non-crystalline In-Ga oxide of metal composition In:Ga = 2:1, Ga atom (bonded to 5 O; 2.38 Å from the defect) at interstitial H (charge +1; as a hydroxyl; nearest metals Ga at 2.4 Å, In at 2.7 Å, Ga at 2.8 Å, Ga at 3.0 Å and In at 3.2 Å)
functional: LAK on r2SCAN geometries
remark: such values missed their lab check; a learned potential made the glass
nuclear quadrupole coupling constant C_Q of ⁷¹Ga: -22.3 MHz